Within AMSET without the carriers' screening of phonons (r²SCAN's bands fitted to HSE06's, with spin-orbit coupling), BiSbSe4 in Cm (temperature: 600, bands: hse06, carriers: electrons, doping: 19) is found to have an AMSET-predicted Seebeck coefficient α at 600 K for 10¹⁹ cm⁻³ electron doping of -394 μV/K, a peak n-type thermoelectric power factor S²σ at 600 K from AMSET of 12.5 μW/(cm K²), a maximum n-type power factor along the best axis at 600 K (AMSET) of 21.0 μW/(cm K²), a best-to-worst-axis S²σ ratio at 600 K from AMSET, at the electron concentration that maximizes the best-axis S²σ of 4.0 and a peak dimensionless figure of merit for electron carriers at 600 K with an assumed phonon thermal conductivity κph of 0.56. NaCuO in I4/mmm was studied in r²SCAN+U, where its E_form equals -1.16 eV/atom.